DFT results

Q: What does r2SCAN+D3(BJ) give for phosphorus replacing selenium (P_Se) (site 2 of 5) in Ga4Al4Te3Se5 [P3m1, #156] (1 in 20)?
A: The a-axis length is 3.882 Å, the c-axis lattice parameter is 32.77 Å, the average of the 3 shortest interatomic distances from the doping site is 2.348 Å and the relative variation of the volume per atom is -0.860 %.

Q: What does r²SCAN give for selenium replacing oxygen (Se_O) (next to 4 Ca) in calcium ruthenium oxide (Ca2Ru2O7) [I4_1/amd, #141] (1 in 28)?
A: The near-Fermi-level density of states (DOS, window half-width ≈ 0.4 eV) is 0.547 states/eV per atom.

Task: estimate the PBEsol result for gold replacing cobalt (Au_Co) in intermetallic BaCoGa4 [Pmma, #51] (1 in 4).
Answer: substitutional energy 0.09 eV

Task: estimate the r²SCAN result for intermetallic Zr2Ta2Rh (110) [I4/mmm, #139] (7.0 Å film).
Answer: mean nearest-neighbour (NN) spacing 2.750 Å, geometric slab thickness excluding atomic radii 4.693 Å and closest atom–atom distance 2.687 Å

Task: estimate the LDA result for Ca4GeS5 [I4].
Answer: volume per atom 21.2 Å^3/atom

Q: What does PET-OMat-S (machine-learned potential) give for a neutral native tin interstitial (Sn_i) in Sn2Ge13Si [Cm, #8] (32-atom cell, from the pure elements) (remark: doubtful: a label or description may not fit the structure that was computed)?
A: The ΔE_f is 3.10 eV.

Q: What does optB88-vdW give for a slab model of the (0001) surface of intermetallic Mg4PdZn2 (about 7 Å thick (on the ordered crystal's own axes), with In for the outermost Mg) (remark: doubtful)?
A: The near-Fermi-level density of states (DOS, window half-width ≈ 0.2 eV) is 0.506 states/eV per atom.

Task: estimate the PET-MAD-S 1.6 (machine-learned potential) result for intermetallic Ta5NbW6 (001) [Immm, #71] (13.6 Å film).
Answer: surface energy per unit area 3.03 J/m²

Q: What does rev-vdW-DF2 give for a 2D sheet of magnesium tin oxide (Mg3Sn5O8) [Cmm2, #35] (2 layers)?
A: The cleavage energy is 0.27 J/m².

Q: What does PBEsol give for Al substituting for Cd in Cs3CdBr5 [I4/mcm] (1 in 4) (remark: doubtful)?
A: The net magnetic moment of the simulation cell (spin only) is 0.500 Bohr magnetons and the largest local magnetic moment (spin contribution) is 0.151 Bohr magnetons.

Q: What does HISS give for intermetallic Pd5Au4Bi (110) [P4/mmm, #123] (7.1 Å film) (remark: doubtful: it includes the strain energy of another functional's geometry)?
A: The surface energy per unit area is 0.95 J/m².

Task: estimate the r²SCAN result for intermetallic Co2PdAl3 [P4/mmm, #123].
Answer: near-Fermi-level density of states (DOS, window half-width ≈ 0.4 eV) 0.375 states/eV per atom

Q: What does HSE06+D3(BJ) give for P substituting for Te (site 1 of 2) in Zr3SSe3Te2 [P3m1] (1 in 8)?
A: The near-Fermi-level density of states (DOS, window half-width ≈ 0.4 eV) is 0.131 states/eV per atom.

Task: estimate the r²SCAN result for Ba3FeRuZnO9 [P3m1, #156] (remark: not the ground state).
Answer: calculated electronic band gap 0.00 eV

Task: estimate the PBEsol result for niobium replacing titanium (Nb_Ti) in intermetallic TiRuAl5 [P4/mmm, #123] (1 in 4).
Answer: substitutional energy 0.33 eV

Q: What does AM05 give for intermetallic Ti3In3Al2 (10-10) [P-62m, #189] (12.8 Å film)?
A: The near-Fermi-level density of states (DOS, window half-width ≈ 0.2 eV) is 0.746 states/eV per atom.

Task: estimate the SevenNet-0 (machine-learned potential) result for intermetallic Ta8Pb [I4/mmm, #139].
Answer: elastic stiffness coefficient c44 27.44 GPa, highest phonon frequency at q = 0 for the cell used in the calculation 135.8 cm-1, Poisson's ratio (Hill) 0.432, polycrystalline longitudinal sound velocity 3.443 km s⁻¹, polycrystalline transverse sound velocity 1.193 km s⁻¹ and Θ_D (elastic) 152.0 K

Q: What does PBEsol give for the (11-20) surface of LaNiO6I [P312] (5.2 Å film)?
A: The ionization potential is 5.90 eV.

Q: What does PBEsol give for chlorine replacing oxygen (Cl_O) in ilmenite nickel titanate [R-3, #148] (1 in 24) (remark: not the ground state)?
A: The substitutional energy is 2.88 eV.

Task: estimate the HSE06 result for the neutral barium vacancy (V_Ba) (site 1 of 2) in barium scandium niobium oxide (Ba3ScNb2O9) [P-3m1, #164] (30-atom cell, from the pure elements) (remark: doubtful: it includes the strain energy of another functional's geometry).
Answer: ΔE_f 2.79 eV

Q: What does HSE06 give for Hf4Cu4Ge2Si2Bi3Sb [Fmm2, #42] (remark: doubtful: it includes the strain energy of another functional's geometry)?
A: The formation enthalpy is -0.24 eV atom⁻¹.

Task: estimate the PET-OMat-S (machine-learned potential) result for a neutral Zr-on-Al antisite in Zr6Al2P [P31m] (54-atom cell, from the pure elements).
Answer: ΔE_f 1.46 eV

Q: What does r²SCAN give for neutral nickel on the titanium site (Ni_Ti) in intermetallic Ti2NiZn5 [I4/mmm, #139] (32-atom cell) (remark: doubtful: two programs disagree under PBEsol)?
A: The net magnetic moment of the simulation cell (spin only) is 7.11 Bohr magnetons and the largest local magnetic moment (spin contribution) is 0.837 Bohr magnetons.

Q: What does vdW-DF3-opt2 give for the (001) surface of ZrPtGa2 [Pnma] (14.8 Å film)?
A: The E_vac − E_F is 4.16 eV.